- TlRbSn<sub>2</sub>O<sub>3</sub> (R-3m): r2SCAN atomic volume 23 Å^3/atom
- GeSn<sub>6</sub>C (R3m): PBEsol atomic volume 29 Å^3/atom
- B2 TiCo: LDA (remark: doubtful) atomic volume 12 Å^3/atom
- Hf<sub>6</sub>RuGa<sub>2</sub> (P-62m), at p = 8 GPa: r2SCAN atomic volume 18 Å^3/atom